Q: What does a photodiode's simulation (drift-diffusion, with HSE06's gap and AMSET on r2SCAN's bands) give for ruarsite (RuAsS) (remark: for evenly absorbed light, since the calculation absorbs none)?
A: The photodiode 3 dB bandwidth is 2.87 GHz and the saturation photocurrent density is 1093.7 A/cm².

Task: estimate the a photodiode's simulation (drift-diffusion, with HSE06's gap and carriers and r2SCAN's spectrum) result for Pb2MgUO6 in P21/c, #14 (wavelength: 193, thickness: 2000, diameter: 80, bias: 5, gap: HSE06, bands: hse06).
Answer: photodiode 3 dB bandwidth 0.89 GHz, QE at 193 nm 100 %, bandwidth-efficiency product (BEP) 0.89 GHz and saturation photocurrent density 370.4 A/cm²

Q: What does a photodiode's simulation (drift-diffusion, with HSE06's gap and carriers and r2SCAN's spectrum) give for ordered Ge0.125Si0.875 in P-43m, #215?
A: The photodiode 3 dB bandwidth is 127.52 GHz, the bandwidth-efficiency product (BEP) is 8.14 GHz, the saturation photocurrent density is 55253.5 A/cm² and the QE at 940 nm is 6 %.

Q: What does a photodiode's simulation (drift-diffusion, with G0W0's gap and AMSET on r2SCAN's bands) give for pyrochlore Y2Ge2O7 in Fd-3m (wavelength: 193, thickness: 2000, diameter: 50, bias: 3, gap: G0W0, bands: semilocal)?
A: The photodiode 3 dB bandwidth is 8.65 GHz, the QE at 193 nm is 100 %, the bandwidth-efficiency product (BEP) is 8.65 GHz and the saturation photocurrent density is 1275.3 A/cm².

Q: What does a photodiode's simulation (drift-diffusion from r2SCAN and HSE06, with an input set by hand) give for α-Hf2O(PO4)2 in C2/m (wavelength: 248, thickness: 2000, diameter: 80, bias: 5, gap: HSE06, bands: semilocal, hole mobility: 1) (remark: with an input set by hand; for evenly absorbed light, since the calculation absorbs none)?
A: The photodiode 3 dB bandwidth is 0.18 GHz and the saturation photocurrent density is 57.0 A/cm².

Q: What does a photodiode's simulation (drift-diffusion, with HSE06's gap and AMSET on r2SCAN's bands) give for Ba7TiN6 in Pbcn, #60?
A: The photodiode 3 dB bandwidth is 0.83 GHz, the bandwidth-efficiency product (BEP) is 0.83 GHz, the saturation photocurrent density is 149.1 A/cm² and the QE at 355 nm is 100 %.

Q: What does a photodiode's simulation (drift-diffusion, with HSE06's gap and carriers and r2SCAN+rVV10's spectrum) give for Zn2Si2SbAs3 in C2, #5?
A: The photodiode 3 dB bandwidth is 82.00 GHz, the bandwidth-efficiency product (BEP) is 5.38 GHz and the saturation photocurrent density is 37239.3 A/cm².

Task: estimate the a photodiode's simulation (drift-diffusion from r2SCAN and HSE06, with an input set by hand) result for MgHgZn2S4 in I-42m, #121 (wavelength: 355, thickness: 2000, diameter: 50, bias: 3, gap: HSE06, bands: semilocal, hole mobility: 130) (remark: with an input set by hand).
Answer: photodiode 3 dB bandwidth 6.34 GHz, QE at 355 nm 100 %, bandwidth-efficiency product (BEP) 6.34 GHz and saturation photocurrent density 331.7 A/cm²

Task: estimate the a photodiode's simulation (drift-diffusion from r2SCAN and HSE06, with an input set by hand) result for orthorhombic zinc germanium dinitride (wavelength: 355, thickness: 2000, diameter: 50, bias: 3, gap: HSE06, bands: semilocal, shift: 0.12) (remark: with an input set by hand).
Answer: photodiode 3 dB bandwidth 14.90 GHz, QE at 355 nm 98 %, bandwidth-efficiency product (BEP) 14.58 GHz and saturation photocurrent density 1532.5 A/cm²

Q: What does a photodiode's simulation (drift-diffusion, with HSE06's gap and AMSET on r2SCAN's bands) give for stannite Cu2ZnSiTe4 in I-42m, #121?
A: The photodiode 3 dB bandwidth is 40.79 GHz, the bandwidth-efficiency product (BEP) is 40.78 GHz, the saturation photocurrent density is 2814.7 A/cm² and the QE at 630 nm is 100 %.

Task: estimate the a photodiode's simulation (drift-diffusion, with HSE06's gap and AMSET on r2SCAN's bands) result for SrGa4O7 in C2/c (remark: for evenly absorbed light, since the calculation absorbs none).
Answer: photodiode 3 dB bandwidth 0.20 GHz and saturation photocurrent density 38.1 A/cm²

Task: estimate the a photodiode's simulation (drift-diffusion, with HSE06's gap and carriers and r2SCAN's spectrum) result for Ga4GeSb2Te in I-4, #82 (wavelength: 940, thickness: 600, diameter: 5, bias: 1.2, gap: HSE06, bands: hse06).
Answer: photodiode 3 dB bandwidth 110.09 GHz, QE at 940 nm 87 %, bandwidth-efficiency product (BEP) 95.77 GHz and saturation photocurrent density 42618.9 A/cm²